Computed values

Formula; Case; Method; ²⁷Al nuclear quadrupole coupling constant (NQCC) [MHz]; ∫(ρ↑ − ρ↓) dV over the atom's Voronoi cell [electrons]
aluminum nitride (AlN); Y_Al-V_Al associate, charge -2, spin 1/2, about Cs symmetry, nucleus: Al with 4 N at 1.86 to 1.92 Å, 1.86 Å from the atom with the most spin, mean of 2 alike; PBEsol on HSE06 geometries; 5.09; 0.002